We ran r2SCAN+rVV10//rev-vdW-DF2 on CCHCHCO* → CCHCHC* + O* on Rh(211) (remark: the same calculation in rev-vdW-DF2 missed its lab check; the slab's lower magnetic state isn't used) and found that its forward activation barrier from the adsorbed reactant is 0.93 eV. We ran one-shot HSE06 on r2SCAN+rVV10 orbitals and geometries on a free-standing (100) film of 6 cation layers cut from polar orthorhombic (Pca21) HfO2 (polar axis c, with 2 × (O replaced by NH) on each face per 25 Å² cell) (remark: not checked against measurements; sensitive to the arrangement of H; the k-mesh can miss a band edge) and found that its E_ea relative to the bulk conduction-band edge (mean of both sides) is 0.42 eV. When the V_N-Si_N complex in beta-Si3N4 (charge 0, on the N site with 3 Si at 1.73 Å and the N site with 3 Si at 1.73 to 1.74 Å, atom: N with 3 Si at 1.76 to 1.77 Å, 2.7 Å from the defect) is calculated with PBEsol ΔSCF on r2SCAN geometries (remark: such values missed their lab check), the nitrogen 1s core-electron binding energy minus its value at the same site in the defect-free lattice is 0.21 eV and the N 1s XPS chemical shift vs. the mean of all nitrogen sites in the defect-free crystal is 0.31 eV. When the Au_Si-Al_Si complex in diamond cubic Si in Fd-3m (charge -1, spin 1/2, about Cs symmetry, nucleus: Au with 3 Si at 2.36 to 2.40 Å and 1 Al at 2.53 Å, part of the defect, 2.4 Å from the atom with the most spin) is calculated with hybrid DFT (HSE06) (remark: transition-metal guests' couplings missed their lab check; the orbital term is left out, and may be large), the isotropic HFCC of gold-197 is -38.8 MHz and the dipolar part T of the ¹⁹⁷Au hyperfine coupling (A∥ = a_iso + 2T) is 19.3 MHz. When the breakdown of surface-bound CH2CCCCH2 to adsorbed CH2CC and CH2C fragments on (010)-oriented ScSi (Sc/Si surface termination, unit cell edges c < a < b) is calculated with RPBE//rev-vdW-DF2, the forward activation barrier from the adsorbed reactant is 1.46 eV and the apparent activation energy relative to the gas-phase reactant is -0.76 eV. When B_Si in low quartz (SiO2) (in the q = -1 charge state) is calculated with DFT (r2SCAN), the O Bader charge averaged over 4 atoms located 1.5 Å from the center of the defect is -1.60 e, the Si Bader charge averaged over 4 atoms located 2.9 Å from the center of the defect is 3.23 e, the O Bader charge averaged over 4 atoms located 3.5 Å from the center of the defect is -1.62 e, the O Bader charge averaged over 2 atoms located 3.7 Å from the center of the defect is -1.62 e and the q_Bader(O) for one atom 3.8 Å from the defect center is -1.62 e. When S substituting for W at the coincidence interface of tetragonal WSi2(110) with Si-terminated 3C-SiC(111) (solute coverage 1 atom per 0.71 nm², 4:9 coincidence cell, 0.2° rotation, SiC strained -1.7% and -2.5%) is calculated with RPBE (remark: the same calculation in r2SCAN missed its lab check; an idealized interface, with no sites tried inside the SiC; includes a transfer of charge that parted faces wouldn't have), the ΔW_sep per solute atom (Rice-Wang), solute on the SiC fracture surface, negative for embrittlement is -3.11 eV. When one extra La atom in amorphous SiC:H containing 42% H (charge +2, Fermi level at the gap centre, ⟨lowest-energy site⟩ averaged over the simulation cells) is calculated with DD-PBE0 on r2SCAN geometries (remark: not checked against measurements; the glass is a bond-switching model; charge or spin leaves the guest in some cells), the incorporation energy relative to an isolated La atom is -2.01 eV.